| crystal | symmetry | system | method | result |
|---|---|---|---|---|
| Ni2InAuSn2 | P-4m2 | on the lattice of Cu2InAuSn2 | GGA-PBEsol | lowest optical phonon frequency at Γ (imaginary shown as negative) 63.70 1/cm |
| TiNi2Si2 | P4/mbm | - | GGA-PBEsol | lowest optical phonon frequency at Γ (imaginary shown as negative) 81.18 1/cm |
| Y2Ru2Zn | Immm | - | r²SCAN | lowest optical phonon frequency at Γ (imaginary shown as negative) 105.2 1/cm |
| BaRuAs | P4/nmm | +2% biaxial strain in the (001) plane | HSE | lowest optical phonon frequency at Γ (imaginary shown as negative) 62.04 1/cm |
| Zr4NiGe | I422 | - | GGA-PBEsol | lowest optical phonon frequency at Γ (imaginary shown as negative) 65.34 1/cm; phonon-limited basal-plane resistivity at 300 K 128.2 μΩ-cm; ρph(300 K) along c 68.65 μΩ-cm; EPC constant λ 0.682; mean free path of electrons at 300 K 1.688 nm |
| Ti3Co2In3 | P-62m | - | MACE-MPA-0 (machine-learned potential) | lowest optical phonon frequency at Γ (imaginary shown as negative) 82.74 1/cm |
| CoPdZn10 | C2/m | - | r²SCAN | lowest optical phonon frequency at Γ (imaginary shown as negative) 90.89 1/cm |
| TiSn3SSe7 | P3m1 | - | r2SCAN+D3(BJ) | lowest optical phonon frequency at Γ (imaginary shown as negative) 16.07 1/cm |